Computed values

Crystal, System, Method, Remark, Result
amorphous In-Zn oxide (In:Zn = 2:1), "O atom (bonded to 3 In and 1 Zn at 2.01 to 2.23 Å), defect-free, quenched sample 4", LAK on r2SCAN geometries, such values missed their lab check; a learned potential made the glass, ¹⁷O C_Q 2.16 MHz
α-cristobalite SiO₂(101) surface with 4.9 single silanol groups per nm², "band of the O-H stretch of weakly hydrogen-bonded OH bonded to Hf and Si (one mode per cell) at the reacting site after the step Ta-O-H* + HfCl4 → Ta-O-HfCl3* + HCl (earlier: TaCl5 binds at O-H and loses Cl as HCl, then H2O replaces the grafted group's Cl with OH, releasing HCl (four times)), in-plane cell area of 1.6 nm²", DFT (PBEsol), not checked against measurements; the product may have lower forms, "integrated IR absorption intensity per cell, polarised along the surface normal 160 km/mol"